* ZrNbCSn [P-3m1]: HSE DOS near EF (about ±0.2 eV) 0.285 states/eV per atom
* Co2Ni2GePb [P4mm]: SOGGA DOS near EF (about ±0.2 eV) 1.131 states/eV per atom, spin polarization near the Fermi level -59.72 %, largest local spin magnetic moment μ_spin 0.969 μ_B
* Ca2MgY [P4mm]: TPSS DOS near EF (about ±0.2 eV) 1.433 states/eV per atom, average electron speed at the Fermi level 2.031 10⁵ m/s
* SrLaPd2P2 [P-3m1]: GGA-PBEsol DOS near EF (about ±0.2 eV) 0.239 states/eV per atom, VRH shear modulus G 42.68 GPa, isotropic Young's modulus in the Voigt–Reuss–Hill (VRH) scheme 111.3 GPa, C11 184.4 GPa, C12 99.08 GPa, C13 48.07 GPa
* MgTiIrPt [I-4m2]: r²SCAN+SOC DOS near EF (about ±0.2 eV) 0.289 states/eV per atom, average electron speed at the Fermi level 6.272 10⁵ m/s
* ZrRhNiZn [F-43m]: LDA DOS near EF (about ±0.2 eV) 0.700 states/eV per atom, average electron speed at the Fermi level 3.983 10⁵ m/s
* WIr2Ga [P4/mmm], on the lattice of TaIr2Ga: BEEF-vdW DOS near EF (about ±0.2 eV) 0.354 states/eV per atom, average electron speed at the Fermi level 6.261 10⁵ m/s
* Zr4C3O [Cmmm], at the lattice parameters of Ti4C3O: r²SCAN+rVV10 DOS near EF (about ±0.2 eV) 0.193 states/eV per atom
* TaNb3CN3 [P3m1]: LDA DOS near EF (about ±0.2 eV) 0.356 states/eV per atom
* PtGe [P3m1], at the lattice parameters of SnGe: HSE DOS near EF (about ±0.2 eV) 0.399 states/eV per atom
* HfNiP [P-6m2]: r²SCAN DOS near EF (about ±0.2 eV) 0.514 states/eV per atom, average electron speed at the Fermi level 4.409 10⁵ m/s
* YVB4 [P6/mmm]: LDA (VWN)+SOC DOS near EF (about ±0.2 eV) 0.211 states/eV per atom
* HfCuZn6 [P4/mmm]: r²SCAN+rVV10 DOS near EF (about ±0.2 eV) 0.263 states/eV per atom
* SrMgZn2Ge2 [P-3m1], -1.6% (0001) biaxial strain: r²SCAN DOS near EF (about ±0.2 eV) 0.114 states/eV per atom, E_strained − E_unstrained 5.902 meV/atom, average in-plane stress (tensile positive) -2.895 GPa
* Hf2TiN2 [R-3m], +3.38% shear strain between [0001] and [1-100]: LDA (remark: doubtful: the average over energy may be far from the value at the Fermi level itself, and can even change the other way) DOS near EF (about ±0.2 eV) 0.507 states/eV per atom
* In4BP4Sb [R3m], pressure: 3 GPa: GGA-PBEsol (remark: doubtful) DOS near EF (about ±0.2 eV) 0.129 states/eV per atom
* Ti4PAsBiSb [P2/m], -3% (001) biaxial strain: r²SCAN DOS near EF (about ±0.2 eV) 0.641 states/eV per atom, E_strained − E_unstrained 17.80 meV/atom, average in-plane stress (tensile positive) -5.029 GPa
* Ta5Pd2 [I4/mmm], +2.4% biaxial strain in the (001) plane, other dimensions held: OFR2 DOS near EF (about ±0.2 eV) 0.896 states/eV per atom, E_strained − E_unstrained 26.84 meV/atom, average in-plane stress (tensile positive) 10.13 GPa
* HgCd2Sn2Te5 [Imm2], at the lattice parameters of HgPb2Sn2Te5: HISS (remark: doubtful: this method may have relaxed the cell to another structure than the given one) DOS near EF (about ±0.2 eV) 0.184 states/eV per atom
* Ge6SiC [R3m], +1% uniaxial strain along [0001], other dimensions held: GFN1-xTB (tight binding) DOS near EF (about ±0.2 eV) 0.128 states/eV per atom, E_strained − E_unstrained 1.014 meV/atom, applied uniaxial stress (σ > 0 for tension) 1.516 GPa
* Zr3S3Se2Te [P3m1]: vdW-DF3-opt2 DOS near EF (about ±0.2 eV) 0.209 states/eV per atom
* ScPd2AgGa2 [P-3m1]: N12 DOS near EF (about ±0.2 eV) 0.458 states/eV per atom
* YZrInGa [F-43m]: r²SCAN+D3(BJ) DOS near EF (about ±0.2 eV) 1.084 states/eV per atom, average electron speed at the Fermi level 3.198 10⁵ m/s
* W5Ru3 [P4/mmm]: LDA DOS near EF (about ±0.2 eV) 1.344 states/eV per atom